DFT results

PBEsol predicts that P substituting for Si at the coincidence interface of C54 TiSi2(001) with Ru(0001) (one solute atom per 0.79 nm², matched at 1:3 surface cells, rotated by 29.9°, Ru strained by 2% and 1.4%, with a the shortest axis and c the longest) (remark: not checked against measurements; an idealized interface, with no sites tried inside the Ru) has an E_seg,min (from a substitutional site in bulk TiSi2, negative if bound) of -0.04 eV.
r2SCAN-D4//ωB97X-D3(BJ) predicts that the gas-phase dissociative electron attachment e⁻ + ZrF3(NMe2) → ZrF3⁻ + NMe2 (remark: not checked against measurements) has a thermochemical threshold at 0 K of 2.85 eV.
r2SCAN on r2SCAN+rVV10 geometries predicts that a free-standing (110)-cut membrane of rutile-structured TiO2 (P42/mnm) comprising 4 cationic layers (εxx = εyy = +2%, clean slab) (remark: not checked against measurements) has a surface energy γ (mean of both faces, relative to the equally strained crystal) of 0.62 J m-2 and a magnitude of the vacuum potential step across the slab of 0.00 eV.
HISS + one-dimensional multiphonon theory with HSE06 coupling predicts that a H–vacancy defect pair (H_i–V_Ga) in indium gallium zinc oxide (InGaZnO4) (No. 10) (ordered cation arrangement, net magnetization 1 μB (q = +1), 0 μB (q = 0)) (remark: one charge is never the lowest (negative U); from an extrapolated curve; such values missed their lab check badly, and real capture can be far faster) has a hole trapping cross-section at 300 K, direct multiphonon mechanism, trap charge 0 before capture of 1.4e-15 cm².
HSE06 on r2SCAN geometries gives a Ga atom (neighbours O at 1.85, 1.88, 1.89 and 2.05 Å; nearest metal Ga at 2.71 Å; 1.48 Å from the defect) at an O vacancy (charge +1; the missing O was bonded to 3 Ga; nearest metals Ga at 1.5 Å, Ga at 1.9 Å, Ga at 2.1 Å, Ga at 3.2 Å and Ga at 3.5 Å) in a-InGaO (In:Ga = 1:5) (remark: a learned potential made the glass; this form is never the stable one in HSE06) a spin-up minus spin-down s-electron count in the atomic PAW sphere of 0.019 electrons, a p component of the local spin magnetization in the PAW sphere of 0.025 electrons and a d-orbital spin population in the atom's PAW sphere of 0.016 electrons.
HSE06 predicts that a N–Al defect pair (NO–AlHf) in m-hafnium dioxide (charge +1, spin 1/2, on the O site with 3 Hf at a mean 2.08 Å, about C1 symmetry, nucleus: Hf with 6 O at 2.06 to 2.24 Å and 1 N at 2.14 Å, 2.14 Å from the atom with the most spin) (remark: this charge is never the stable one) has a Voronoi spin population of the atom of -0.009 electrons, an integrated p spin density inside the atomic PAW sphere of -0.001 electrons and a d-orbital spin population in the atom's PAW sphere of -0.011 electrons.
r²SCAN predicts that an O atom (bonded to 1 In and 2 Ga; to 2 In and 2 Ga without the defect; 2.66 Å from the defect) at an O vacancy (charge 0; the missing O was bonded to 3 In and 1 Ga; nearest metals In at 2.1 Å, In at 2.1 Å, Ga at 2.2 Å, In at 2.4 Å and In at 2.6 Å) in amorphous In-Ga-Zn oxide (In:Ga:Zn = 3:1:1) (remark: not checked against measurements; a learned potential made the glass; it may ionize in a larger cell; with the core hole its sign may differ) has a ΔEB(O 1s, initial state) with respect to the pristine-film O average of 0.61 eV and an initial-state chemical shift of the O 1s XPS binding energy from the same atom's defect-free value of 0.50 eV.
rev-vdW-DF2 on r2SCAN+rVV10 geometries predicts that one rhodium atom on an unsupported GaS monolayer with one sulfur vacancy on the upper side (remark: not checked against measurements; leaving the opening costs more) has an out-of-plane migration barrier through the layer, starting at the deepest site of 3.68 eV.